DFT results

Cs2KRbMg2Cd2Sb4 [Fmm2] by DFT (r2SCAN) → electron effective mass m* 0.17 m0
Rb3KZn2Pb2 [Pm], -2.25% biaxial strain in the (001) plane, other dimensions held by WC (remark: doubtful: the gap is so narrow that the bands may be inverted) → electron effective mass m* 0.14 m0
Cu2 K1 P2 Rb3 [Pm, monoclinic] by DFT (r2SCAN) → electron effective mass m* 0.43 m0
LiCaLuF6 [P3] by DFT (r2SCAN) (remark: doubtful: the differences between the cells may be largely numerical noise or rounding) → electron effective mass m* 0.58 m0
Pb6 Se8 Si1 [F-43m, cubic] by DFT (r2SCAN) → electron effective mass m* 0.40 m0
N8 Si1 Sn5 [R-3m, rhombohedral] by GLLB-SC → electron effective mass m* 0.15 m0
Ag6 Cs1 Rb1 Te4 [C2/m, monoclinic], -1.6% uniaxial strain along [001] by DFT-PBEsol → electron effective mass m* 0.65 m0
Ba2Lu2O5 [P4/mmm] by DFT (LDA) → electron effective mass m* 0.66 m0
Bi2 Cd1 S4 [R-3m, rhombohedral], -0.75% uniaxial strain along [1-100] by PBEsol+D3(BJ) → electron effective mass m* 0.17 m0
Cd2MgS2Se [Imm2] by DFT-PBEsol → electron effective mass m* 0.15 m0
Co1 In2 O6 Ti1 [R3, rhombohedral], +0.75% biaxial strain in the (0001) plane by DFT-PBEsol (remark: doubtful: the gap is so narrow that the bands may be inverted) → electron effective mass m* 2.03 m0
Se5 Ta2 [Pmmn, orthorhombic], -2% biaxial strain in the (001) plane by GLLB-SC → electron effective mass m* 0.45 m0
Ba2 Se3 Sr2 Te1 [I4/mmm, tetragonal] by DFT (r2SCAN) → electron effective mass m* 0.40 m0
C1 S2 [P42/mnm, tetragonal], +2.25% biaxial strain in the (001) plane, other dimensions held by r2SCAN+D3(BJ) (remark: doubtful) → electron effective mass m* 1.51 m0
Ge2Bi2S5, sheet by TASK → electron effective mass m* 0.18 m0
C26H12S8 [P-1, triclinic], at 2 GPa by r2SCAN+D3(BJ) (remark: doubtful) → electron effective mass m* 1.80 m0
antifluorite Mg2C, -0.75% biaxial strain in the (001) plane by PBEsol+D3(BJ) (remark: doubtful) → electron effective mass m* 0.25 m0
C2N2S [Pbca] by HSE06+D3(BJ) → electron effective mass m* 1.54 m0
As1 K5 Li1 Sb1 [R3m, rhombohedral] by LAK → electron effective mass m* 0.18 m0
C16H11N3 [P-1, triclinic] by rVV10 → electron effective mass m* 5.42 m0
Li14P2N6O3 [P-3], -1.2% biaxial strain in the (0001) plane by TPSS (remark: doubtful) → electron effective mass m* 0.65 m0
Li1 Na1 Nb2 S4 [P-3m1, trigonal] by TM → electron effective mass m* 0.57 m0
Cu1 F6 Rb1 [R-3m, rhombohedral] by DFT-PBEsol → electron effective mass m* 2.99 m0
Cd1 Se2 Sn1 [P3m1, trigonal] by DFT-PBEsol → electron effective mass m* 0.21 m0